| Compound | Case | Functional | Remark | Result |
|---|---|---|---|---|
| (0001)-oriented Co coated with Co by thermal ALD (CoCp2, then HCHO) | doses: 10 Pa for 2 s then 100 Pa for 10 s, with 5 s purges | a mean-field microkinetic model on optB88-vdW//rev-vdW-DF2 (worse than guessing on published processes) | this model missed its lab check; the model has no sink for the precursor's carbon, so any that stays limits growth; saturation is unsure, as dense layers rebuild the surface; no growth of Co, with solid C favoured; that may be false, as this functional puts deposition too far uphill | net Co growth per cycle (100 °C) 0.00 atoms/nm²; net Co growth per cycle (200 °C) 0.00 atoms/nm²; net Co growth per cycle (300 °C) 0.00 atoms/nm²; net Co growth per cycle (400 °C) 0.00 atoms/nm² |
| thermal-mode ALD of CoSi₂, step 1 Co(CO)₃(NO), step 2 SiCl₄, step 3 H₂, on the CoSi₂(110) growth surface with both Co and Si in the terminating layer | doses: 10 Pa for 2 s then 100 Pa for 10 s then 100 Pa for 10 s, with 5 s purges | a mean-field microkinetic model on RPBE//rev-vdW-DF2 (worse than guessing on published processes) | this model missed its lab check; the model has no sink for the precursor's carbon, so any that stays limits growth; saturation is unsure, as dense layers rebuild the surface; no growth of CoSi2, with solid SiO2 favoured; that may be false, as this functional puts deposition too far uphill | net Co growth per cycle (400 °C) 0.12 atoms/nm²; net Si growth per cycle (400 °C) 0.00 atoms/nm² |
| thermal ALD of CoSi on Co/Si-terminated CoSi(100) using CoCl₂ and then SiH₃N(CH₃)₂ | doses: 10 Pa for 2 s then 100 Pa for 10 s, with 5 s purges | a mean-field microkinetic model on RPBE//rev-vdW-DF2 (worse than guessing on published processes) | this model missed its lab check; growth may be false or begin too cold, as the functionals may put it too far downhill; growth from the precursor alone may be false; some by-products' volatility is assumed; saturation is unsure, as dense layers rebuild the surface; self-limited growth, off the film's composition, with solid C favoured | net Co growth per cycle (100 °C) 0.77 atoms/nm²; net Si growth per cycle (100 °C) 1.5 atoms/nm² |